Calculated properties

Within r2SCAN, tetragonal NaMnO<sub>2</sub> (sodium manganese dioxide) in I-42d is found to have a calculated density of 3.82 g/cc and a cohesive energy of 4.38 eV atom⁻¹. Experimentally, NaMnO2 (β, Pmmn) has a density of 4.2 g/cm³.